r2SCAN gives monoclinic Mg7In2 [C2/m] a volume of 22.4 Å³ per atom.